Formula & Symmetry & System & Method & Remark & Mean electronic relative permittivity & Long-wavelength refractive index (mean over directions) \\
\hline
Mg3CdO4 & Cmmm & - & DFT (PBEsol) & - & 3.926 & 1.982 \\
AcAgOSe & P4/nmm, tetragonal & +1.5% biaxial strain parallel to (110), zero out-of-plane strain & DFT (PBEsol) & doubtful & 7.507 & 2.740 \\